DFT results

In2GaAl2BAs6 in P1, Cm order with 50% unlike pairs / PBE0 / calculated band gap E$_{g}$ 1.31 eV
C$_{5}$H$_{12}$Cl$_{2}$N$_{4}$OZn in P$\bar{1}$, no. 2, at a pressure of 6 GPa / HSE06+D3(BJ) / calculated band gap E$_{g}$ 5.53 eV